Computed values

Calculations on Si: the Si(001) surface with 1 Cl, 1 Ge and 3 H added, structure 33896d with PBEsol yield a total energy change from the initial state of -0.54 eV.